[r2SCAN+rVV10] polar orthorhombic (Pca21) ZrO2 with Be on 3.12% of the cation sites and compensating vacancies on 1.56% of the O sites, (001) film at +2% biaxial strain, one quasi-random Zr31BeO63 cell (remark: not checked against measurements): unit-cell edge length a = 5.375 angstrom, unit-cell edge b = 5.179 angstrom, c-axis length = 5.019 angstrom
[r2SCAN+rVV10] wurtzite AlN co-doped with Mg (8.33% of cation sites) and Hf (8.33% of cation sites), fully relaxed, single Al40Mg4Hf4N48 SQS (remark: not checked against measurements): unit-cell edge length a = 3.171 angstrom, c-axis length = 4.999 angstrom
[PBEsol] Mn-doped polar orthorhombic Hf0.5Zr0.5O2 (Pca2₁) with Mn on 6.25% of cation sites and charge-compensating vacancies on 3.12% of O sites, fully relaxed, single Hf15Zr15Mn2O62 SQS (remark: not checked against measurements): unit-cell edge length a = 5.232 angstrom, unit-cell edge b = 5.028 angstrom, c-axis length = 5.082 angstrom
[r2SCAN] zincblende Al0.67Sc0.33N with 4.17% of the cations replaced by Ti and 4.17% of the anions by C, fully relaxed, single Al30Sc16Ti2C2N46 SQS (remark: not checked against measurements): unit-cell edge length a = 4.555 angstrom
[HSE06] Pca21-phase ZrO2 doped with 12.5% Y and 6.25% Ti (cation-site basis) and containing 3.12% compensating O vacancies (O-site basis), fully relaxed, single Zr26Y4Ti2O62 SQS (remark: not checked against measurements; the polar phase is strongly distorted): unit-cell edge length a = 5.228 angstrom, unit-cell edge b = 5.101 angstrom, c-axis length = 5.109 angstrom
[r2SCAN+rVV10] polar orthorhombic (Pca21) Hf0.5Zr0.5O2 with Al on 6.25% of the cation sites and compensating vacancies on 1.56% of the O sites, (111) film at 0% biaxial strain, one quasi-random Hf15Zr15Al2O63 cell (remark: not checked against measurements): unit-cell edge length a = 5.244 angstrom, unit-cell edge b = 5.022 angstrom, c-axis length = 5.043 angstrom
[r2SCAN+rVV10] Mg/Sn co-doped rocksalt AlN with 12.5% Mg and 12.5% Sn on the cation sites, fully relaxed, single Al36Mg6Sn6N48 SQS (remark: not checked against measurements): unit-cell edge length a = 4.151 angstrom
[r2SCAN+rVV10] rock salt Zn0.67Mg0.33O with uncompensated vacancies on 2.08% of the O sites, fully relaxed, single Zn32Mg16O47 SQS (remark: not checked against measurements): unit-cell edge length a = 4.232 angstrom
[PBEsol] wurtzite GaN co-doped with Mg (16.7% of cation sites) and Zr (16.7% of cation sites), (0001) film, ε_xx = ε_yy = 0%, single SQS cell (Ga32Mg8Zr8N48) (remark: not checked against measurements): unit-cell edge length a = 3.290 angstrom, c-axis length = 5.216 angstrom
[r2SCAN+rVV10] Ca-doped zincblende Al0.67Sc0.33N (6.25% cation substitution) with charge-compensating vacancies on 2.08% of the N sites, fully relaxed, single Al29Sc16Ca3N47 SQS (remark: not checked against measurements): unit-cell edge length a = 4.587 angstrom
[r2SCAN] cubic Nb3Rh (Pm-3n): lattice parameter along the a axis = 5.148 angstrom; vs experiment: a = 5.12 Å (A15)
[PBEsol] rutile-phase TiO2 containing 2 Dy in place of Ti and 1 vacant O site per 8 formula units, most stable configuration found, fully relaxed cell, orthorhombic Imm2, parent rutile axes with a ≤ b (remark: not checked against measurements): unit-cell edge length a = 4.756 angstrom, cell parameter along the b axis = 4.756 angstrom, cell length c = 3.128 angstrom, formula unit volume V_fu = 35.17 Å3, maximum absolute deviation of the lattice angles α, β, γ from 90° = 6.3 deg
[PBEsol] wurtzite Al0.67Sc0.33N co-doped with Zn (8.33% of cation sites) and Hf (8.33% of cation sites), fully relaxed, single Al24Sc16Hf4Zn4N48 SQS (remark: not checked against measurements): unit-cell edge length a = 3.347 angstrom, c-axis length = 4.904 angstrom
[r2SCAN+rVV10] polar orthorhombic (Pca21) HfO2 with Gd on 6.25% of the cation sites and compensating vacancies on 1.56% of the O sites, (001) film at -1% biaxial strain, one quasi-random Hf30Gd2O63 cell (remark: not checked against measurements): unit-cell edge length a = 5.198 angstrom, unit-cell edge b = 4.986 angstrom, c-axis length = 5.110 angstrom
[r2SCAN+rVV10] Gd-doped polar orthorhombic ZrO2 (Pca2₁) with Gd on 6.25% of cation sites and charge-compensating vacancies on 1.56% of O sites, (111) film, ε_xx = ε_yy = +1%, single SQS cell (Zr30Gd2O63) (remark: not checked against measurements): unit-cell edge length a = 5.296 angstrom, unit-cell edge b = 5.107 angstrom, c-axis length = 5.150 angstrom
[HSE06] wurtzite Al0.67Sc0.33N with Ca on 2.08% of the cation sites and O on 2.08% of the anion sites, stress-free, one quasi-random Al31Sc16CaN47O cell (remark: not checked against measurements): unit-cell edge length a = 3.279 angstrom, c-axis length = 4.989 angstrom